With ωB97M-V//ωB97X-D3(BJ), we obtain for the gas-phase dissociation InCl3(py)⁻ → InCl3⁻ + pyridine (py: pyridine) (remark: not checked against measurements) a 0 K dissociation energy of 0.33 eV.
With ωB97M-V/C-PCM//B3LYP-D4, we obtain for the reaction SiF3-OSiH3 + HF + CH3COOH (aq, Si-O cleavage, SiO2 cluster model) (3 further explicit waters, etchant at 1 mol/L, its parts already together, associative path) (remark: this method missed its lab check; the change with temperature is unreliable) a decadic logarithm of the Eyring–Polanyi rate per bond in s⁻¹ at 80 °C with the pre-formed etchant complex at 1 mol dm⁻³ of 5.6.
Calculations on gaseous Co(HCOO)Cp with PBE0-D3(BJ)//ωB97X-D3(BJ) yield an energy of the doublet relative to the quartet of 36.5 kJ/mol.
Calculations on the reaction Ge-H* + SnCl4 → Ge-Cl* + SnHCl3 on Ge(100)-(2×1), with one H on each dimer atom (1.28 nm² cell) with rev-vdW-DF2//r²SCAN+rVV10 (remark: not checked against measurements) yield an energy of the adsorbed products relative to the separated reactants of -0.41 eV, an overall reaction energy, separated reactants to separated products of -0.13 eV and a gaseous product desorption energy of 0.28 eV.
With RPBE on r²SCAN+rVV10 geometries, we obtain for ferroelectric orthorhombic (Pca2_1) Hf0.5Zr0.5O2(001) sandwiched between short-circuited Co-terminated CoSi2(001) electrodes (8 cation planes thick, ordered alloy, fluorite-type CoSi2 strained to fit the film, abrupt single-domain model, polarization counted from cubic fluorite, polarized from bottom to top, with one O moved from the film's outermost layer into the electrode at the bottom interface, one per 53 Å², neutral cell) (remark: not checked against measurements; the electrode is strained by up to 5.1%; an unfinished lab check has two electrodes in the wrong order) a film-to-electrode O transfer energy ΔE of 2.95 eV.
With PBEsol on r²SCAN geometries, we obtain for the recoil ejection of OH from the surface of rearranged form of amorphous SiO2 with OH (kick along the outward normal to the group OH as a whole, which has 1 O-Si bond to the surface and whose O lies 0.31 Å below the highest atom, 1.45 nm² cell at 0 K) (remark: not checked against measurements; a learned potential made the glass) a frozen-geometry removal energy E_rem of neutral OH of 6.36 eV.
Calculations on the aqueous cleavage of the Si-H bond of Si-H on the dimer of a nine-atom cage cut from Si(100) and capped with H (a cluster model of silicon) by HF2⁻ (3 further explicit waters, etchant at 1 mol/L, associative path) with ωB97M-V/SMD//B3LYP-D4 (remark: this method missed its lab check) yield an electronic energy ΔE of the prereaction complex referenced to the free reactants of -23.9 kJ/mol, an electronic energy change from the separated reactants to the first transition state (forming the Si-F bond) of 30.4 kJ/mol, an adduct-intermediate electronic energy measured from the reactants at infinite separation of 7.1 kJ/mol, a TS2 electronic energy referenced to the free reactants (Si-H bond-breaking and H-transfer step) of 65.0 kJ/mol and an electronic energy of the post-reaction complex with respect to the separated reactants of -58.2 kJ/mol.
Calculations on the reaction MoCl5 → MoCl4* + Cl* at a full inhibitor layer of 1,2,4-triazole (bound by triazole + OH* → C2H2N3* + H2O; 2.7 per nm²) on amorphous Al2O3 with 7.2 OH per nm² (1.11 nm² cell) with r²SCAN+rVV10 (remark: not checked against measurements; one patch of a glass that a learned potential made; the slab has a lower form) yield an energy of the adsorbed products relative to the separated reactants of -1.70 eV.
Calculations on an O atom (in ClMoO2; bonded to Mo; accepting an H bond from O; one of 2 alike) of the adsorbed product of the step O-H* + MoO2Cl2 → O-MoO2Cl* + HCl on GaN(0001), with OH on three in four of the top Ga atoms and H2O on the rest (coverage 0.95 per nm²) with r²SCAN ΔSCF on r²SCAN+rVV10 geometries (remark: not checked against measurements; the slab has an unscreened polarization field; the surface is metastable, as it has a lower form; the product may have lower forms) yield an O 1s XPS chemical shift referenced to the O atom bonded to Mo in the free MoO2Cl2 molecule of -3.42 eV, an O 1s initial-state shift vs. Mo-bound O in MoO2Cl2(g) of -2.02 eV and an electronic relaxation part of the oxygen 1s XPS shift, referenced to O attached to Mo in MoO2Cl2 vapour of -1.40 eV.
With r²SCAN-D4//ωB97X-D3(BJ), we obtain for gaseous SOF⁻ (singlet, anion of: fluorooxosulfur) a triplet energy relative to the singlet (without ZPE) of 0.26 eV.
Calculations on the ligand transfer F* + HCl → Cl* + HF, which hands Cl to a top Sc atom (originally bonded to 5 F) on fivefold site on the (100) surface of ScF3 (1.62 nm² cell) with ωB97M-V//r²SCAN+rVV10 (remark: not checked against measurements) yield an overall reaction energy, separated reactants to separated products of -0.01 eV, a ΔE from separated reactants to adsorbed products, prior to desorption of -0.43 eV and an energy change on desorption of the gaseous product of 0.42 eV.
Calculations on an In atom (bonded to 5 O; 3.95 Å from the defect) at an O vacancy (charge +2; the missing O was bonded to 2 In and 2 Zn; nearest metals Zn at 2.3 Å, In at 2.5 Å, Zn at 3.1 Å, Ga at 3.3 Å and In at 3.3 Å) in reduced-density amorphous InGaZnO4 (ρ = 5.24 g cm⁻³) with r²SCAN (remark: not checked against measurements; a learned potential made the glass; without the cell's charged background, about 0.2 eV higher per unit of positive charge; with the core hole its sign may differ) yield an initial-state In 1s binding energy relative to the average for indium in the defect-free film of 0.13 eV and an initial-state contribution to the In 1s binding energy shift, referenced to the same atom with no defect present of -0.22 eV.
With r²SCAN-D4//ωB97X-D3(BJ), we obtain for the gas-phase ion-pair formation e⁻ + SiH(CF3) → Si(CF3)⁺ (rearranged) + H⁻ + e⁻ (remark: not checked against measurements) a thermochemical threshold at 0 K of 9.20 eV.
Calculations on one Cs atom on free-standing monolayer 1H-WSe2 with one Se vacancy in the upper face with r²SCAN+rVV10 (remark: this method missed its lab check) yield a −ΔE_ads at the most stable site, relative to the free atom of 2.68 eV, an energy of the transition state for crossing the sheet, with the free atom as zero of 7.93 eV, an E_f at the lowest-energy site (μ_Cs = bulk Cs) of -1.90 eV, a ΔETS for passing through the sheet (ref. bulk Cs) of 8.71 eV, a ΔE at the most stable site, relative to an adatom on the defect-free sheet of -1.22 eV and a transition-state energy of through-layer migration, adatom on the pristine layer as reference of 9.39 eV.
Calculations on an O atom (bonded to 2 In and 2 Zn; 3.11 Å from the defect) at interstitial H (charge -1; as H on metal; nearest metals Ga at 1.6 Å, Zn at 2.4 Å, In at 2.7 Å, In at 3.3 Å and In at 3.3 Å) in amorphous In-Ga-Zn-O (In:Ga:Zn = 2:1:1) with r²SCAN (remark: such values missed their lab check; a learned potential made the glass; usually not the lowest form at this charge; the sign means little, as η is near 1) yield a ¹⁷O quadrupole coupling constant (C_Q) of -1.83 MHz and an EFG asymmetry parameter η of 0.97.
With PBE0-D3(BJ)//ωB97X-D3(BJ), we obtain for gaseous MoHF3 (name: trifluorohydridomolybdenum) (remark: not checked against measurements) a vertical ionisation energy (VIE) of 9.93 eV, an adiabatic ionization energy of 9.53 eV, a VEA of 0.42 eV, an EA_ad of 1.40 eV and a vertical detachment energy of the anion of 2.51 eV.
Calculations on dissociative ionization of gas-phase ScHCl2 by electron impact to give ScCl2⁺ + H + 2e⁻ with PBE0-D3(BJ)//ωB97X-D3(BJ) (remark: not checked against measurements) yield a thermochemical threshold at 0 K of 9.95 eV.
Calculations on the gas-phase reaction AlF3(AsH3) → AlF3 + AsH3 with ωB97M(2)//PBE0-D3(BJ) (remark: this method missed its lab check) yield a bond strength as the dissociation enthalpy at T = 298 K of 66.9 kJ/mol.
With B2GP-PLYP-D3(BJ)//ωB97X-D3(BJ), we obtain for the gas-phase dissociative electron attachment e⁻ + 1,3-C4F6 → CF2CFCCF2⁻ + F (parent molecule: hexafluoro-1,3-butadiene) (remark: not checked against measurements) a thermochemical threshold at 0 K of 2.23 eV.
With r²SCAN, we obtain for Pt_Si at a 60-degree perfect dislocation in Si (Fd-3m, No. 227) (Burgers vector 1/2⟨110⟩, line along ⟨110⟩, glide plane (111), core structure: glide set, with a 5/7 ring and its core atoms paired along the line, one defect per 15.4 Å of line) a nearest-neighbor distance of Pt at the dislocation core, charge state 0 of 2.31 Å, a Loewdin partial charge of the platinum atom at the dislocation core, for overall defect charge 0 of 0.32 e, a distance r from the core center, most stable site, charge state 0 of 2.6 Å and a percentage excess in Voronoi volume, in the pristine core, at its preferred site in charge state 0 of -0.3 %.
With rev-vdW-DF2, we obtain for Zn(C2H5) adsorbed on the W(110) surface a d(Zn_ads–W_surf), shortest of 2.75 Å, an intra-adsorbate Zn–C bond length of 1.98 Å, an intra-adsorbate C–H bond length of 1.10 Å and a C–C bond distance in the adsorbate of 1.53 Å.
With optB88-vdW//rev-vdW-DF2, we obtain for surface-bound CH3C(C)CH on silicon-terminated Mo3Si(110) (remark: the same calculation in rev-vdW-DF2 missed its lab check) a formation energy with CH4(g) and H2(g) as reference states of 3.58 eV.
Calculations on antimony at the indium position in zincblende InP (F-43m, No. 216) (charge +2, no free-carrier scattering, 1e20 defects/cm³) with PBEsol (partly with r²SCAN force constants) + T-matrix and Boltzmann transport (remark: the same calculation in r2SCAN missed its lab check on dopants that give free carriers; the defect's scattering is probably a little low) yield a lattice thermal conductivity reduction at 300 K of 35 % and an additional thermal resistivity at 300 K of 11 m K/kW.
Calculations on a 4-layer stack of WSi2N4 in AbBcBbA BcCaCcB AbBcBbA BcCaCcB stacking (sites lettered from the bottom, anions in capitals) with r²SCAN+rVV10 (remark: not checked against measurements) yield a CBM weight on layer 1 from the bottom of 0.00 %, a CBM weight on layer 2 from the bottom of 100 %, a CBM weight on layer 3 from the bottom of 0.00 % and a CBM weight on layer 4 from the bottom of 0.00 %.
Calculations on the gas-phase reaction GeMe3(OPh) → GeMe3 + OPh with PBE0-D3(BJ) (remark: not checked against measurements) yield a bond strength as the dissociation enthalpy at T = 298 K of 315.7 kJ/mol and a ΔS(298 K, 1 bar) for the reaction of 182 J/(mol K).
Calculations on B (Si site) at the Si-term. CoSi2(111)/Si-term. 3C-SiC(111) coincidence interface (one solute atom per 1.10 nm², matched at 9:13 surface cells, rotated by 13.9°, SiC strained by 1.5% and 1.5%) with GGA-PBEsol (remark: not checked against measurements; an idealized interface, with no sites tried inside the SiC; the solute relaxes over 1 Å off that site) yield a minimum segregation energy over all sites, relative to a substitutional site in bulk CoSi2 (negative if bound) of -0.67 eV.
With r²SCAN on HSE06 geometries, we obtain for iron at the tin position in rutile SnO2 (charge +1, spin 3/2, about D2h symmetry, nucleus: Sn with 6 O at 2.05 to 2.12 Å, 3.69 Å from the atom with the most spin, mean of 4 alike) (remark: the ground state is unsure; the isotropic part lacks core polarization) an isotropic component of the tin-119 hyperfine tensor of -5.41 MHz and an A_dip(¹¹⁹Sn) (A∥ = A_iso + 2A_dip) of -0.56 MHz.
With r²SCAN+rVV10 on r²SCAN geometries, we obtain for an extra Ga atom in H-free amorphous silicon oxycarbide with 9% C (mean over cells' lowest sites) (remark: not checked against measurements; the glass is a bond-switching model; charge or spin leaves the guest in some cells) an E(2+/+) - E_VBM of 0.34 eV.
Calculations on gaseous Pt(acac) (name: (acetylacetonato)platinum) with ωB97X-D3(BJ) yield a Pt Hirshfeld charge of 0.21 e, a q_Hirshfeld(acac) of -0.21 e, a Hirshfeld atomic spin population of platinum of 0.81 and a Hirshfeld spin population on the acetylacetonato ligand of 0.19.
With r²SCAN+rVV10, we obtain for an unsupported (111) nanosheet comprising 5 cationic layers of m-Hf0.5Zr0.5O2 (P21/c) (Hf and Zr in alternate planes, with 1 × (O replaced by 2 F) on each face per 49 Å² cell) (remark: not checked against measurements) a mean nearest-neighbor cation–anion distance in cation layer 1 from the face with higher E_vac of 2.106 Å, a mean nearest-neighbor cation–anion distance in cation layer 2 from the face with higher E_vac of 2.134 Å, a mean nearest-neighbor cation–anion distance in cation layer 3 from the face with higher E_vac of 2.133 Å, a mean nearest-neighbor cation–anion distance in cation layer 4 from the face with higher E_vac of 2.134 Å and a mean nearest-neighbor cation–anion distance in cation layer 5 from the face with higher E_vac of 2.108 Å.
Calculations on [1-100](11-21) STGB of hcp Ru with RPBE (remark: the same calculation in r2SCAN missed its lab check) yield a grain boundary energy of 0.902 J m⁻².
With optB88-vdW//r²SCAN+rVV10, we obtain for the reaction N-[C3H7Cl2Si]* + HfCl4 → N-HfCl3* + [C3H7Cl2Si]Cl at a full inhibitor layer of trichloro(propyl)silane (bound by Si(nPr)Cl3 + H* → SiC3H7Cl2* + HCl; 2.6 per nm²) on amorphous Si3N4, surface groups: 4.3 NH2/nm² + 4.3 NH/nm² (1.16 nm² cell) (remark: not checked against measurements; a higher saddle may lie on the way; its edge-sharing tetrahedra may be unusually reactive; one patch of a glass that a learned potential made; the slab has a lower form) an apparent barrier (transition state vs. separated reactants) of 2.32 eV and a ΔE‡ (from the adsorbed state) of 3.13 eV.